Simulation summary

According to r²SCAN, NaMoNF3 [Cc] has a density ρ of 3.77 g cm⁻³, an energy relative to competing phases of 152 meV/atom and a cohesive energy per atom of 4.49 eV/atom.
At the GGA-PBE level, beta-PtAl (NM calculation) shows a density ρ of 12.49 g cm⁻³, a cohesive energy per atom of 5.41 eV/atom and a Fermi-level density of states of 0.33 per eV per atom. Experiment gives PtAl (P213) a density of 12.8 g/cm³ (X-ray).
At the HSE level, BaPb<sub>3</sub>I<sub>8</sub> [R-3m] shows a calculated E<sub>g</sub> (direct) of 3.00 eV.
At the GGA-PBE level, gamma-LiFeO<sub>2</sub> shows a volume per atom of 9.2 Å^3/atom.
At the GGA-PBE level, WReO<sub>6</sub> [Fm-3m] shows a volume per atom of 13.7 Å^3/atom.
According to GGA-PBE, Cs<sub>2</sub>MoO<sub>4</sub> [P6<sub>3</sub>mc] has a total magnetic moment per atom of 0.00 Bohr magnetons per atom.
According to HSE, WSeBr<sub>3</sub> [C2/m] has a calculated E<sub>g</sub> (direct) of 1.83 eV.
At the GGA-PBE level, Ni4P [Cmcm] shows a ΔE<sub>f</sub> of -0.29 eV/atom.